Stillinger-Weber (force field) run on trigonal Cd₂HgSe₃ (space group No. 156), keeping the Cd₂HgS₃ lattice finished: shear modulus (Hill average) = 28.86 GPa, Young's modulus (Hill average) = 76.38 GPa, elastic constant C11 = 113.6 GPa, elastic constant C12 = 52.52 GPa, elastic constant C13 = 49.67 GPa, elastic constant C33 = 116.9 GPa